When an inhibitor layer of p-toluidine (bound by toluidine + OH* → C7H8N* + H2O) on amorphous SiO2 surface with an OH density of 4.1 nm⁻² (A = 1.45 nm² per cell) is calculated with ωB97M-V//r2SCAN+rVV10 (remark: r2SCAN+rVV10 missed its lab check on layers' densities and losses; one patch of a glass that a learned potential made; the full layer is unfavourable at 200 °C and 100 Pa; the slab has a lower form; this layer may not form), the mean reaction energy of the molecules added between 2.8 and 3.4 per nm² is 0.00 eV and the mean reaction energy of the molecules added between 3.4 and 4.1 per nm² is 0.80 eV.